Simulation summary

crystal  symmetry  system  theory  remark  cleavage energy [J m⁻²]
NaSbSeTe  Pmn21  freestanding sheet, 2 layers  SevenNet-0+D3(BJ) (machine-learned potential)  doubtful  0.60